First-principles data

| formula | space group | system | method | remark | result |
|---|---|---|---|---|---|
| Mo3SnS7Te | P3m1 | +0.5% uniaxial strain along [1-100] | HSE06+D3(BJ) | - | density of states within about 0.4 eV of the Fermi level 0.056 states/eV per atom; energy relative to the unstrained cell 0.287 meV/atom; uniaxial stress, positive in tension 1.008 GPa |
| YScCu2Si2 | Imm2 | - | HSE06 | - | density of states within about 0.4 eV of the Fermi level 0.267 states/eV per atom; highest zone-centre vibration of the computed cell 364.5 cm⁻¹ |
| Mg3GeO | Imma | - | LDA | - | density of states within about 0.4 eV of the Fermi level 0.111 states/eV per atom |
| As2 Ga1 In1 | P4/nmm, no. 129 | - | LDA | doubtful | density of states within about 0.4 eV of the Fermi level 0.363 states/eV per atom |
| Al2 Mn1 | P4/mmm, no. 123 | - | r²SCAN+SOC | - | density of states within about 0.4 eV of the Fermi level 0.482 states/eV per atom; largest spin moment on one atom 2.267 μB; largest orbital moment on one atom, in size 0.005 μB |
| 1T-palladium diselenide | - | - | r2SCAN | - | density of states within about 0.4 eV of the Fermi level 0.360 states/eV per atom; highest zone-centre vibration of the computed cell 231.1 cm⁻¹ |
| Co1 Fe1 Sn4 | I422, no. 97 | - | LDA | - | density of states within about 0.4 eV of the Fermi level 0.794 states/eV per atom; spin polarisation near the Fermi level -27.24 %; largest spin moment on one atom 0.965 μB |
| Au1 Zn1 | P4/nmm, no. 129 | constrained to the AuAl lattice | HSEsol | - | density of states within about 0.4 eV of the Fermi level 0.292 states/eV per atom |
| Al5 Ru1 | I4/mcm, no. 140 | - | TM | - | density of states within about 0.4 eV of the Fermi level 0.451 states/eV per atom |
| Ca1 Ge4 Ir4 Sr1 | Cmmm, no. 65 | - | BLYP | - | density of states within about 0.4 eV of the Fermi level 0.321 states/eV per atom; energy of mixing from SrIr2Ge2 and CaIr2Ge2 in the I4/mmm structure 5.200 meV/atom |
| Mo8Al3B | P422 | - | r2SCAN | - | density of states within about 0.4 eV of the Fermi level 0.652 states/eV per atom |
| Sc6As3TeSe2 | C2/m | - | r2SCAN | - | density of states within about 0.4 eV of the Fermi level 0.437 states/eV per atom; highest zone-centre vibration of the computed cell 274.9 cm⁻¹; energy of mixing from Sc2AsSe and Sc2AsTe in the R-3m structure 13.20 meV/atom |
| BaCaNi2Si2 | P4mm | - | r2SCAN | - | density of states within about 0.4 eV of the Fermi level 0.672 states/eV per atom |
| Bi4 S1 Sc6 Se1 | C2/m, no. 12 | - | LDA | - | density of states within about 0.4 eV of the Fermi level 0.430 states/eV per atom; energy of mixing from Sc3Bi2Se and Sc3Bi2S in the Immm structure 0.633 meV/atom |
| Al2 Mg2 Ni1 Pd3 | I4mm, no. 107 | - | r2SCAN | - | density of states within about 0.4 eV of the Fermi level 0.386 states/eV per atom; highest zone-centre vibration of the computed cell 320.4 cm⁻¹; energy of mixing from MgNi2Al and MgPd2Al in the P4/mmm structure 13.27 meV/atom |
| C4 Fe4 La1 Sr3 | I4mm, no. 107 | - | HSE06 | - | density of states within about 0.4 eV of the Fermi level 0.388 states/eV per atom |
| Au1 In1 La1 Zn2 | F222, no. 22 | - | PBEsol | - | density of states within about 0.4 eV of the Fermi level 0.635 states/eV per atom |
| Co8 Lu1 Yb3 | P4̄m2, no. 115 | - | optB88-vdW | 4f moments left out | density of states within about 0.4 eV of the Fermi level 1.311 states/eV per atom; spin polarisation near the Fermi level -40.52 %; largest spin moment on one atom 0.856 μB |
| Al3 Ga2 S8 | C2/m, no. 12 | - | r2SCAN | - | density of states within about 0.4 eV of the Fermi level 0.271 states/eV per atom |
| S2 Sc1 Y1 | P4/mmm, no. 123 | - | r2SCAN | - | density of states within about 0.4 eV of the Fermi level 0.510 states/eV per atom; shear modulus (Hill average) 51.72 GPa; Young's modulus (Hill average) 132.6 GPa; highest zone-centre vibration of the computed cell 335.6 cm⁻¹; energy of mixing from ScS and YS in the Fm-3m structure 37.05 meV/atom; Poisson's ratio (Hill average) 0.281 |
| Fe1 Ir3 | P4/mmm, no. 123 | (110) biaxial strain, ε = +3.6% | PBEsol | - | density of states within about 0.4 eV of the Fermi level 1.135 states/eV per atom; highest zone-centre vibration of the computed cell 202.4 cm⁻¹; largest spin moment on one atom 2.620 μB; energy relative to the unstrained cell 67.32 meV/atom; mean in-plane stress, positive in tension 20.73 GPa |
| Co2 Cu3 Ni1 Sn6 | R3̄, no. 148 | at 8 gigapascals | r²SCAN+SOC | - | density of states within about 0.4 eV of the Fermi level 0.487 states/eV per atom |
| GdFe2Si2 | I4/mmm | - | PBEsol | - | density of states within about 0.4 eV of the Fermi level 0.955 states/eV per atom; highest zone-centre vibration of the computed cell 429.9 cm⁻¹; largest spin moment on one atom 6.982 μB |
| As1 Ga3 N2 | P3m1, no. 156 | +2% biaxial strain in (101̄0), no Poisson relaxation | HSE06 | - | density of states within about 0.4 eV of the Fermi level 0.064 states/eV per atom; energy relative to the unstrained cell 10.72 meV/atom; mean in-plane stress, positive in tension 5.626 GPa |